DFT results

| crystal | space group | method | result |
|---|---|---|---|
| tetragonal Cs2PdBr2Cl3 | P4/mmm, tetragonal | HSEsol | magnetization M 0.00 μB/atom |
| triclinic Mn4F13 | P1, triclinic | r2SCAN+rVV10 | volume per atom 11.7 Å³ per atom |
| orthorhombic RbGd2F7 | Cmcm, orthorhombic | DFT (PBE) | largest atomic magnetic moment 6.82 Bohr magnetons; magnetization 0.00 T; lowest energy among non-FM spin configurations, referenced to FM 0.0 meV per magnetic atom |
| rhombohedral PbPtBr6 | R-3, rhombohedral | r2SCAN+rVV10 | volumetric mass density 5.98 g/cm^3; decomposition energy (negative if stable) 42 meV per atom; atomization energy per atom 2.84 eV atom⁻¹ |